(2×1)-reconstructed Si(100) surface with one H per dimer atom, of which 5.1 per nm² are then replaced with I, recoil ejection of I from the surface, outward normal impulse on an outermost iodine atom bound to 1 surface silicon atom, recoil energy 4.136 eV, one trajectory in a 1.18 nm² simulation cell at 0 K
functional: r2SCAN molecular dynamics
maximum attractive force on the departing I atom: 2.00 eV/Å
vertical distance risen by I at the point of strongest force: 0.79 angstrom
ejection angle from the surface normal as the I clears the surface: 17 degrees
lateral KE of the ejected I as it comes clear: 0.04 eV
E$_{k}$(slab) when the I gets clear of the surface: 0.67 eV
largest displacement of any substrate atom when the iodine atom breaks free of the surface: 0.33 angstrom